Calculated properties

amorphous In-Ga mixed oxide with a molar In-to-Ga ratio of 3:1, In atom (bonded to 5 O; 2.66 Å from the defect) at an O vacancy holding two H (charge +2; as one H on metal and a hydroxyl; the missing O was bonded to 3 In and 1 Ga; nearest metals In at 2.1 Å, Ga at 2.2 Å, In at 2.2 Å, In at 2.5 Å and In at 3.4 Å) by r2SCAN (remark: such values missed their lab check, which had only other elements; a learned potential made the glass) -> indium-115 quadrupolar coupling C_Q 288 MHz, EFG tensor asymmetry 0.78
Si-Si bond oxidation of SiH3-SiH3 (silicon cluster model) by HO2⁻ in aqueous solution, 2 further explicit waters, etchant at 1 mol/L, multistep oxidation by LC-ωPBE-D3(BJ)/SMD//B3LYP-D4 (remark: this method missed its lab check) -> Gibbs energy change ΔG for forming the prereaction complex from the separated reactants at 25 °C 33.0 kJ mol⁻¹, relative Gibbs energy of TS1 (Si-O formation, 25 °C, separated reactants taken as zero) 35.0 kJ mol⁻¹, G(intermediate) − G(separated reactants) with the bond still intact at 25 °C 35.9 kJ mol⁻¹, ΔG(isolated reactants → TS2) at 25 °C (Si-O forms while Si-Si and O-O break in TS2) 85.2 kJ mol⁻¹, relative Gibbs energy of the post-reaction complex (25 °C, separated reactants as zero) -482.4 kJ mol⁻¹
ClF3 adsorbed on bare bixbyite-structured Y2O3(111), coverage 0.52 per nm², reacted: split into F2Cl (on Y) and F (on Y), 1 Cl-F bond opened by HSE06-D3//r2SCAN+rVV10 (remark: not checked against measurements; the program warned about an electronic state; the gap nearly closes, so it's sensitive to the cell and method) -> reactive chemisorption energy, gas-phase reference (negative = exothermic) -3.79 eV
TiN(111), with a full layer of NH in the places of the next N, reaction N-H* + SiH2Cl2 → N-SiH2Cl* + HCl (first ligand exchange), 0.93 nm² cell by RPBE//r2SCAN+rVV10 (remark: r2SCAN+rVV10 missed its lab check on barriers) -> activation barrier, largest rise from a minimum to a saddle 0.92 eV, ETS − E(separated reactants) 1.13 eV, reverse barrier (largest rise from a minimum to a saddle) 0.89 eV, overall reaction barrier, maximum energy rise from any state to a subsequent state, including product desorption 1.13 eV
a-InGaZnO4 cooled at a rate of 270 × 10¹² K/s, O atom (neighbours Zn at 1.85 Å (which has 3 O), In at 2.03 Å (4 O), In at 2.22 Å (6 O); 3.19 Å from the defect) at an O vacancy (charge +2; the missing O was bonded to 2 In and 1 Zn; nearest metals Zn at 2.0 Å, In at 2.0 Å, In at 2.6 Å, Ga at 3.1 Å and Ga at 3.2 Å), 1 eV broadening, energy scale calibrated to ZnO's measured peak by r2SCAN with a full core hole (remark: not checked against measurements; a learned potential made the glass) -> O K-edge absorption intensity at the top of peak 1 of 3 (as a cross section) 1.09 Mb, O K-edge absorption cross section at the 2nd of 3 peaks 0.72 Mb, O K-edge XANES intensity at the top of peak 3 of 3 (as a cross section) 0.55 Mb
bare Ag(111), ordered monolayer of the phosphonic acid C8H19O3P (R-PO(OH)2 → RPO3* + H2, R = octyl), 4.63 molecules per nm², 1 per cell by optB88-vdW on rev-vdW-DF2 geometries (remark: this kind of calculation missed its lab check; such changes were mostly too negative; noisy by about 0.05 eV) -> overlayer-induced change in work function ΔW 0.48 eV
4H-SiC, N(i)-N(i), 4H polytype, charge -2, on the C site with 4 Si at 1.88 to 1.90 Å, atom: C with 2 N at 1.44 Å and 2 Si at 1.82 Å, 1.4 Å from the defect by PBEsol ΔSCF on r2SCAN geometries (remark: such values missed their lab check) -> C 1s core-level shift relative to the same site in the perfect crystal 0.47 eV, C 1s core-level shift with respect to the site-averaged pristine bulk value 0.45 eV
shorted FeCAP made of (001)-oriented Pca21 ZrO2 and Mo(110) electrodes, 8 cation planes thick, bcc Mo strained to fit the film, abrupt single-domain model, polarization counted from cubic fluorite, with 1/2 N added for each outermost cation at its top interface, polarized away from the top interface by r2SCAN+rVV10 (remark: the same calculation in HSE06 missed its lab check) -> n-type Schottky barrier with polarisation pointing away from the interface 1.52 eV, electron Schottky barrier height with polarization pointing toward the interface 1.45 eV, hole Schottky barrier height with polarization pointing away from the interface 2.90 eV, hole barrier height for polarization directed toward the interface 2.97 eV
BN in F-43m, vacancy of N, net spin 0 μB at charge +3 and 1 μB at charge +2 by r2SCAN (remark: one charge would lose its carrier to a band; such values missed their lab check) -> photoluminescence linewidth at 0 K for recombination of a conduction-band electron with the defect in charge state +3 0.68 eV
P-4m2 phase of Si3Ge with magnesium substituted for 6.25% of its germanium atoms (7.5×10²⁰ dopants per cm³), ordered alloy, periodic array of neutral dopants, at the undoped r2SCAN lattice, no spin-orbit coupling by TASK on r2SCAN geometries (remark: not checked against measurements; its carriers are neither clearly free nor bound) -> ΔEC on doping (host-core aligned) 0.122 eV, conduction-band-edge spectral weight after doping 89 %, Mg contribution to the conduction band minimum 0.9 %
amorphous Ga2O3, O atom (bonded to 3 Ga; 2.94 Å from the defect) at interstitial H (charge +1; as a hydroxyl; nearest metals Ga at 2.4 Å, Ga at 2.5 Å, Ga at 3.0 Å, Ga at 3.1 Å and Ga at 3.2 Å) by r2SCAN (remark: such values missed their lab check; a learned potential made the glass) -> C_Q (e²qQ/h) of ¹⁷O 5.63 MHz, EFG tensor asymmetry 0.16
amorphous In-Ga oxide (In:Ga = 1:1), O atom (bonded to 1 In and 2 Ga; 3.99 Å from the defect) at interstitial H (charge +1; as a hydroxyl; nearest metals In at 2.4 Å, Ga at 2.4 Å, Ga at 2.5 Å, In at 2.6 Å and In at 3.8 Å) by HSE06 on r2SCAN geometries (remark: such values missed their lab check; a learned potential made the glass) -> C_Q (e²qQ/h) of ¹⁷O 6.35 MHz